Simulation summary

We ran LAK on ordered Ta<sub>0.2</sub>Nb<sub>0.8</sub>N [Amm2] and found that its electronic density of states near the Fermi level (within about 0.4 eV) is 0.087 states/eV per atom.

We ran PBE+D3(BJ) on GaAl<sub>4</sub>InN<sub>6</sub> [Cm] and found that its electron effective mass is 0.26 m_0.

We ran PW91 on the FeAuTe<sub>2</sub> (10-10) surface [P-3m1] (7.2 Å slab) (remark: doubtful: it includes the strain energy of another functional's geometry) and found that its E<sub>surf</sub> is 0.46 J m-2.

We ran PBEsol on the (010) surface of SnGeSi4 [Imm2] (8.0 Å film, hydrogen-capped) and found that its CBM depth below vacuum is 3.67 eV.

When a neutral Y vacancy in a sheet of YCI (periodic cell with 24 atoms) is calculated with LDA (remark: doubtful), the WF is 5.34 eV.

We ran HSE06@PBE on the cadmium germanium phosphide chalcopyrite (1 1 0) surface (10.1 Å slab) and found that its CBM depth below vacuum is 4.23 eV. In experiments on CdGeP2 (chalcopyrite, I-42d), the electron affinity is 3.98 eV.

We ran r²SCAN on a neutral Cl vacancy in CsRbClI [P4mm] (32-atom cell) and found that its total spin magnetic moment of the cell is 0.998 Bohr magnetons and its maximum site-projected spin moment is 0.011 Bohr magnetons.

When a neutral Zr vacancy in ZrTiN [Cmmm] (24-atom cell, from the pure elements) is calculated with r²SCAN (remark: doubtful: it includes the strain energy of another functional's geometry), the E<sub>form</sub> is 3.90 eV.

When a neutral As vacancy in marcasite-type ruthenium diarsenide (Ru-rich case, periodic cell with 24 atoms) is calculated with r²SCAN, the E<sub>form</sub> is 2.69 eV.

We ran r²SCAN on the neutral N interstitial in iridium (periodic cell with 27 atoms) and found that its electronic density of states near the Fermi level (within about 0.4 eV) is 0.893 states/eV per atom.

We ran PBE on La3Y [P63/mmc] and found that its unit cell dimension a is 7.513 Å and its c lattice constant is 5.995 Å.

When the cubic tantalum monocarbide (0 0 1) surface (11.1 Å slab) is calculated with PBEsol, the E<sub>surf</sub> is 1.86 J m-2. In the lab, TaC (phase not stated) shows a mean surface energy of 1.29 J/m² (1373 K).